Computed values

| Formula | Space group | Case | Theory | Calculated E_g^dir [eV] |
|---|---|---|---|---|
| Mg₂Cd₃SeTe₄ | R3m, No. 160 | (11-20) face, slab thickness = 4.5 Å | DFT-HSE06 | 3.062 |